DFT results

crystal, space group, case, functional, remark, result
Ni3Si, "Pm-3m, no. 221", Si_Ni–V_Ni defect complex, r2SCAN, not checked against measurements; uses lower magnetic states in which it wasn't relaxed, migration volume 1.4 Å³; Vineyard attempt frequency 25 THz; magnitude of the saddle's imaginary frequency 4.6 THz
Al5W, P6322, interstitial Al, r2SCAN, not checked against measurements, migration volume (in the basal plane) 1.4 Å³; Vineyard attempt frequency (in the basal plane) 2.1 THz; magnitude of the saddle's imaginary frequency (in the basal plane) 2.0 THz
OsSi, "Pm-3m, no. 221", Os_i, r2SCAN, not checked against measurements; a lower path may exist; uses lower magnetic states in which it wasn't relaxed, migration volume 1.3 Å³; Vineyard attempt frequency 2.2 THz; magnitude of the saddle's imaginary frequency 1.9 THz
Pt2Al3, "P-3m1, no. 164", Pt_i, r2SCAN, not checked against measurements, migration volume (in the basal plane) 6.2 Å³; Vineyard attempt frequency (in the basal plane) 1.8 THz; magnitude of the saddle's imaginary frequency (in the basal plane) 1.7 THz
Al2Ti, "Cmmm, no. 65", "Ti_Al–V_Al defect complex, with lattice parameters ordered a < b", r2SCAN, not checked against measurements; uses lower magnetic states in which it wasn't relaxed, migration volume (along c) 2.7 Å³; Vineyard attempt frequency (along c) 7.7 THz; magnitude of the saddle's imaginary frequency (along c) 4.6 THz
Pt2Si, I4/mmm, Pt vacancy, r2SCAN, not checked against measurements, migration volume (in the basal plane) 3.3 Å³; Vineyard attempt frequency (in the basal plane) 4.6 THz; magnitude of the saddle's imaginary frequency (in the basal plane) 1.7 THz
AuAl, P21/m, "Au on Al's site paired with one Al vacancy, cell with β = 92°", r2SCAN, not checked against measurements; a lower path may exist, migration volume (along b) 6.3 Å³; Vineyard attempt frequency (along b) 1.8 THz; magnitude of the saddle's imaginary frequency (along b) 3.0 THz
HfSi, Pnma, Hf vacancy, r2SCAN, not checked against measurements; a lower path may exist, migration volume (along c) 9.7 Å³; Vineyard attempt frequency (along c) 13 THz; magnitude of the saddle's imaginary frequency (along c) 2.4 THz
RhSi, "Pnma, no. 62", Rh_Si–V_Si defect complex, r2SCAN, not checked against measurements; a lower path may exist, migration volume (along a) 1.7 Å³; Vineyard attempt frequency (along a) 13 THz; magnitude of the saddle's imaginary frequency (along a) 5.5 THz
Al8Mo3, "C2/m, no. 12", "Mo_i, unit cell angle β = 101°", r2SCAN, not checked against measurements; its lowest form is Mo on Al's site plus Al interstitial; a lower path may exist, migration volume (along b) 3.4 Å³; Vineyard attempt frequency (along b) 2.4 THz; magnitude of the saddle's imaginary frequency (along b) 4.1 THz
ZrAl, "Cmcm, no. 63", Al_Zr–V_Zr defect complex, r2SCAN, not checked against measurements; its lowest form is Al vacancy plus 2 × Al on Zr's site; a lower path may exist; uses lower magnetic states in which it wasn't relaxed, migration volume (along b) 4.8 Å³; Vineyard attempt frequency (along b) 11 THz; magnitude of the saddle's imaginary frequency (along b) 3.0 THz
NiSi, "Pnma, no. 62", Si_i, r2SCAN, not checked against measurements; its lowest form is Si on Ni's site plus Ni interstitial, migration volume (along c) -0.2 Å³; Vineyard attempt frequency (along c) 26 THz; magnitude of the saddle's imaginary frequency (along c) 3.1 THz
Os2Al3, "I4/mmm, no. 139", osmium–aluminum divacancy, r2SCAN, not checked against measurements; a lower path may exist; uses lower magnetic states in which it wasn't relaxed, migration volume (in the basal plane) 7.3 Å³; magnitude of the saddle's imaginary frequency (in the basal plane) 2.7 THz
HfAl, Cmcm, Hf-Al divacancy, r2SCAN, not checked against measurements; a lower path may exist, migration volume (along b) 4.0 Å³; Vineyard attempt frequency (along b) 2.5 THz; magnitude of the saddle's imaginary frequency (along b) 1.6 THz
Rh2Si, "Pnma, no. 62", V_Si, r2SCAN, not checked against measurements, migration volume (along a) 7.7 Å³; Vineyard attempt frequency (along a) 5.6 THz; magnitude of the saddle's imaginary frequency (along a) 5.5 THz
Al3Zr, Pm-3m, Al vacancy, r2SCAN, not checked against measurements, migration volume 2.8 Å³; Vineyard attempt frequency 4.2 THz; magnitude of the saddle's imaginary frequency 4.2 THz